First-principles data

Q: What does LDA give for Bi2Pd (space group I4/mmm)?
A: The density of states within about 0.4 eV of the Fermi level is 0.391 states/eV per atom.

Task: estimate the PBEsol result for CrNi2S4 (space group Fd-3m).
Answer: density of states within about 0.4 eV of the Fermi level 0.624 states/eV per atom

Task: estimate the r2SCAN result for the Zr(Ca) defect in C15 CaAl2 (12.5% Zr).
Answer: density of states within about 0.4 eV of the Fermi level 0.410 states/eV per atom

Q: What does optB88-vdW give for the Se(S) defect in Hf2S (space group P6_3/mmc) (1 in 8) (remark: doubtful)?
A: The density of states within about 0.4 eV of the Fermi level is 0.423 states/eV per atom.

Q: What does LDA give for the v(Ge)^{0} defect (site 2 of 3) in Si4CGe3 (space group R3m) (32-atom cell)?
A: The density of states within about 0.4 eV of the Fermi level is 0.167 states/eV per atom.

Task: estimate the TPSS result for HfZr2N3 (space group P-3m1).
Answer: density of states within about 0.4 eV of the Fermi level 0.305 states/eV per atom

Q: What does r2SCAN give for a neutral O vacancy (next to 2 Ir and 1 Rh) in RhIrO4 (space group Cmmm) (24-atom cell)?
A: The density of states within about 0.4 eV of the Fermi level is 0.452 states/eV per atom.

Q: What does LAK give for rock-salt LaTe?
A: The density of states within about 0.4 eV of the Fermi level is 0.664 states/eV per atom.

Task: estimate the PBEsol result for Si2CGe (space group Pmn2_1).
Answer: density of states within about 0.4 eV of the Fermi level 0.130 states/eV per atom

Task: estimate the r2SCAN result for a neutral Te-on-Pt antisite (next to 2 S and 4 Se) in Pt3TeSSe4 (space group Cm) (27-atom cell).
Answer: density of states within about 0.4 eV of the Fermi level 0.249 states/eV per atom

Q: What does rVV10 give for Cr substituting for Pt in SnPtSe4 (space group P-3m1) (1 in 4)?
A: The density of states within about 0.4 eV of the Fermi level is 0.296 states/eV per atom, the spin polarisation near the Fermi level is 15.39 %, the net spin moment of the cell is 2.771 μB and the largest spin moment on one atom is 2.713 μB.

Q: What does PBEsol give for TiTaNbAl9 (space group Cm)?
A: The density of states within about 0.4 eV of the Fermi level is 0.273 states/eV per atom and the energy of mixing from TiNb2Al9 and TiTa2Al9 in the C2/m structure is -0.377 meV/atom.

Task: estimate the PBE result for P substituting for Ge in Sn3SiGe4 (space group P-43m) (25% P) (remark: doubtful).
Answer: density of states within about 0.4 eV of the Fermi level 0.289 states/eV per atom

Task: estimate the PBEsol result for NbMoSe4 (space group P-6m2) (remark: doubtful).
Answer: density of states within about 0.4 eV of the Fermi level 0.397 states/eV per atom

Q: What does PBEsol give for the N(C) defect in Nb2CAs MAX phase (12.5% N)?
A: The density of states within about 0.4 eV of the Fermi level is 0.371 states/eV per atom.

Task: estimate the WC result for NaTlIn2C2 (space group P-6m2).
Answer: density of states within about 0.4 eV of the Fermi level 0.235 states/eV per atom

Task: estimate the PW91 result for HfZr2Ti3N6 (space group P3m1).
Answer: density of states within about 0.4 eV of the Fermi level 0.385 states/eV per atom

Task: estimate the LDA result for Hf2InC MAX phase.
Answer: density of states within about 0.4 eV of the Fermi level 0.276 states/eV per atom

Q: What does PBEsol give for the Mo(W) defect in TiWAl6 (space group P4/mmm) (1 in 4)?
A: The density of states within about 0.4 eV of the Fermi level is 0.365 states/eV per atom.

Q: What does PBEsol+D3 give for Bi2GaSbTe6 (space group Cm)?
A: The density of states within about 0.4 eV of the Fermi level is 0.347 states/eV per atom.

Q: What does GFN1-xTB (tight binding) give for a neutral Ge interstitial in SnGe6Si (space group P3m1) (32-atom cell)?
A: The density of states within about 0.4 eV of the Fermi level is 0.177 states/eV per atom.

Task: estimate the r2SCAN result for Bi2SbSe3 (space group P-3m1).
Answer: density of states within about 0.4 eV of the Fermi level 0.508 states/eV per atom

Task: estimate the r2SCAN result for tetragonal WSi2 (space group I4/mmm) (under -0.5% of biaxial strain in the (001) plane).
Answer: density of states within about 0.4 eV of the Fermi level 0.094 states/eV per atom

Q: What does r2SCAN give for TaPb2SiGe4 (space group P-42m) (remark: doubtful)?
A: The density of states within about 0.4 eV of the Fermi level is 0.409 states/eV per atom.

Task: estimate the PBEsol result for the v(Hf)^{0} defect in ordered Hf0.25Zr0.25Ti0.5N (space group Pmmm) (32-atom cell).
Answer: density of states within about 0.4 eV of the Fermi level 0.387 states/eV per atom

Task: estimate the PBEsol result for the Zn(Fe) defect in HFeO2 (space group Pmn2_1) (1 in 8).
Answer: density of states within about 0.4 eV of the Fermi level 0.461 states/eV per atom, spin polarisation near the Fermi level -85.97 %, net spin moment of the cell 8 μB and largest spin moment on one atom 1.046 μB

Task: estimate the AM05 result for a neutral Pb-on-Pd antisite in Pb2Pd3As (space group R-3m) (24-atom cell).
Answer: density of states within about 0.4 eV of the Fermi level 0.412 states/eV per atom

Q: What does LDA give for Ni substituting for Cu in θ-CuGa2 (space group P4/mmm) (1 in 8)?
A: The density of states within about 0.4 eV of the Fermi level is 0.258 states/eV per atom.

Q: What does PBEsol give for the v(Ga)^{0} defect (site 2 of 2) in Ag3Li3Ga2 (space group P-6m2) (24-atom cell)?
A: The density of states within about 0.4 eV of the Fermi level is 0.334 states/eV per atom.

Task: estimate the GFN1-xTB (tight binding) result for a neutral C-on-Ge antisite (site 1 of 2) in Si3CGe2 (space group P3m1) (24-atom cell).
Answer: density of states within about 0.4 eV of the Fermi level 0.085 states/eV per atom

Q: What does r2SCAN+rVV10 give for the Lu(La) defect in LaAl2Ge2 (space group P-3m1) (1 in 6)?
A: The density of states within about 0.4 eV of the Fermi level is 0.333 states/eV per atom.

Task: estimate the r2SCAN result for the Zr(Nb) defect in BaNbS3 (space group P6_3/mmc) (1 in 6) (remark: doubtful).
Answer: density of states within about 0.4 eV of the Fermi level 0.182 states/eV per atom